Computed values

Within PBE, ordered Zr0.5Ti0.5N (space group P-6m2, #187) is found to have a density of states within about 0.2 eV of the Fermi level of 0.616 states/eV per atom, a mean Fermi velocity of 2.717 10⁵ m/s, a spin polarisation near the Fermi level of 24.24 % and a largest spin moment on one atom of 0.303 μB.
TiPt2Se6 (space group P-3m1) was studied in PBEsol, where its density of states within about 0.2 eV of the Fermi level equals 0.272 states/eV per atom.
Within optB88-vdW, NbWS2Se2 (space group P-6m2) is found to have a density of states within about 0.2 eV of the Fermi level of 0.520 states/eV per atom.
Within r2SCAN, sulphur (S) (space group Pm-3m, #221) is found to have a density of states within about 0.2 eV of the Fermi level of 0.436 states/eV per atom and a mean Fermi velocity of 15.38 10⁵ m/s.
NbMoS3Se (space group P3m1, #156) (external pressure of 2 GPa) was studied in r²SCAN+D3(BJ), where its density of states within about 0.2 eV of the Fermi level equals 0.436 states/eV per atom.
ordered Nb0.5Ta0.5TiSi2 (space group Pmmm, #47) was studied in r2SCAN, where its density of states within about 0.2 eV of the Fermi level equals 0.401 states/eV per atom.
RuCoNiSi6 (space group I4mm, #107) (external pressure of 1.5 GPa) was studied in PBEsol, where its density of states within about 0.2 eV of the Fermi level equals 0.364 states/eV per atom.
α-tungsten semicarbide (space group P-3m1, #164) ((0001) plane strained biaxially by +1.6%) was studied in PBEsol, where its density of states within about 0.2 eV of the Fermi level equals 0.451 states/eV per atom, its mean Fermi velocity equals 6.962 10⁵ m/s, its energy relative to the unstrained cell equals 8.629 meV/atom and its mean in-plane stress, positive in tension equals 6.960 GPa.
Within LDA, PdCuAl4 (space group P4/mmm, #123) is found to have a density of states within about 0.2 eV of the Fermi level of 0.338 states/eV per atom.
MnNiSbI (space group P3m1, #156) was studied in LDA, where its density of states within about 0.2 eV of the Fermi level equals 0.552 states/eV per atom, its mean Fermi velocity equals 3.785 10⁵ m/s, its spin polarisation near the Fermi level equals 22.47 % and its largest spin moment on one atom equals 3.858 μB.
Within vdW-DF-cx, AlBAs2 (space group P-6m2) is found to have a density of states within about 0.2 eV of the Fermi level of 0.082 states/eV per atom.
VNbCN (space group P4/mmm, #123) (biaxially strained by +2.4% in the (001) plane, cell otherwise fixed) was studied in PBEsol, where its density of states within about 0.2 eV of the Fermi level equals 0.622 states/eV per atom, its mean Fermi velocity equals 4.952 10⁵ m/s, its energy relative to the unstrained cell equals 27.68 meV/atom and its mean in-plane stress, positive in tension equals 17.88 GPa.
VZrC2 (space group P4/nmm, #129) was studied in PBE (remark: doubtful), where its density of states within about 0.2 eV of the Fermi level equals 0.492 states/eV per atom.
Within r²SCAN+rVV10, CuSn2ZnO4 (space group P4mm, #99) is found to have a density of states within about 0.2 eV of the Fermi level of 0.267 states/eV per atom.
Within RPBE, Sc2Ag5Al (space group R-3m) is found to have a density of states within about 0.2 eV of the Fermi level of 0.611 states/eV per atom.
Ca2FeMoBi4 (space group P-4m2, #115) was studied in MS2, where its density of states within about 0.2 eV of the Fermi level equals 0.515 states/eV per atom, its spin polarisation near the Fermi level equals -9.29 % and its largest spin moment on one atom equals 2.549 μB.
Within r2SCAN, TaNi3 (space group Fm-3m, #225) is found to have a density of states within about 0.2 eV of the Fermi level of 1.082 states/eV per atom and a mean Fermi velocity of 2.694 10⁵ m/s.
Within RPBE, BAlNSb (space group Pmc2_1, #26) is found to have a density of states within about 0.2 eV of the Fermi level of 0.114 states/eV per atom.
Within PBE+D3, InGa2As2Sb (space group P3m1, #156) (biaxially strained by +2% in the (10-10) plane, cell otherwise fixed) (remark: doubtful) is found to have a density of states within about 0.2 eV of the Fermi level of 0.028 states/eV per atom.
MoVB2 (space group I4_1md, #109) was studied in PBE, where its density of states within about 0.2 eV of the Fermi level equals 0.440 states/eV per atom.
Within PBE, NiAs-type molybdenum mononitride (space group P6_3/mmc, #194) (+1% axial strain in the [1-100] direction) (remark: doubtful: the k-mesh, or the interpolation on it, may be too coarse) is found to have a density of states within about 0.2 eV of the Fermi level of 0.478 states/eV per atom and a mean Fermi velocity of 6.787 10⁵ m/s.
TiTaN2 (space group P-3m1, #164) (external pressure of 15 GPa) was studied in PBE, where its density of states within about 0.2 eV of the Fermi level equals 0.515 states/eV per atom and its mean Fermi velocity equals 3.721 10⁵ m/s.
Within PBE, BiRuO3 (space group R3c, #161) is found to have a density of states within about 0.2 eV of the Fermi level of 0.688 states/eV per atom, a shear modulus (Hill average) of 54.79 GPa, a Young's modulus (Hill average) of 146.6 GPa, an elastic constant C11 of 265.7 GPa, an elastic constant C12 of 185.3 GPa and an elastic constant C13 of 100.0 GPa.
Ge2SiC (space group Pmm2, #25) was studied in revPBE, where its density of states within about 0.2 eV of the Fermi level equals 0.227 states/eV per atom and its mean Fermi velocity equals 9.182 10⁵ m/s.